| Formula | System | Theory | Remark | Shortest bond from adsorbate Cl to surface Rh [Å] | Largest change in Si-Cl bond length on adsorption [Å] | Largest change in Si-C bond length on adsorption [Å] | Largest change in C-H bond length on adsorption [Å] |
|---|---|---|---|---|---|---|---|
| SiMeCl3 adsorbed on bare Rh(111) | coverage 1.01 per nm², intact | r²SCAN+rVV10 | at best metastable, as a reacted form is lower in r2SCAN+rVV10 | 2.61 | 0.027 | -0.009 | 0.008 |